YCu2Al (R-3m) by r2SCAN meta-GGA -> lightness in the CIE L*a*b* color space 80, a* value -4, CIE 1976 b* coordinate 11, CIELAB chroma 12
Mg2Ni2In3 (C2/m) by r2SCAN meta-GGA -> interband contribution to ε2 at 3 eV 16, interband contribution to ε2 at 5 eV 5.3
Zr2Te3 (C2/m) by r²SCAN+rVV10 -> E_f -1.05 eV per atom
NaVMo2O8 (C2/m) by r²SCAN+U -> total magnetic moment per atom 0.17 μ_B/atom